At the DD-RSH-CAM level, Cr at the In position in ordered In0.25Al0.75As (P-43m, cubic) (ordered alloy) shows a nearest-neighbour Cr–As distance, charge state +1 of 2.49 Å, a displacement of Cr from the lattice site in charge state +1 of 0.02 Å, a nearest-neighbour Cr–As distance, charge state 0 of 2.50 Å, a displacement of Cr from the lattice site in charge state 0 of 0.12 Å, a nearest-neighbour Cr–As distance, charge state -1 of 2.55 Å and a displacement of Cr from the lattice site in charge state -1 of 0.00 Å.